Calculated properties

At the PBEsol Born charges level, the cell's unreacted Si-H bonds (2, held in place) around the step N-H* + MoO2Cl2 → N-MoO2Cl* + HCl on (2×1)-reconstructed Si(100) surface with each dimer capped by one NH<sub>2</sub> and one H and all NH<sub>2</sub> on the same side of the row (slab model with a cell area of 1.2 nm²) (remark: not checked against measurements; the product may have lower forms; rough, from few k-points) shows a ΣI_IR of their stretches (after the step, E ∥ surface normal) of 19 km/mol.